DFT results

r²SCAN gives a barium-on-hafnium substitution complexed with interstitial fluorine (Ba_Hf–F_i) in monoclinic HfO2 (space group #14) (net charge -1, at the O lattice position having 3 Hf atoms 2.04 to 2.14 Å away) (remark: such values missed their lab check, which had only other elements) an initial-state Hf 4f BE shift vs. pristine bulk (one atom, 2.4 Å from defect center) of 0.12 eV and an initial-state Hf 4f BE shift vs. pristine bulk (one atom, 2.7 Å from defect center) of 0.05 eV.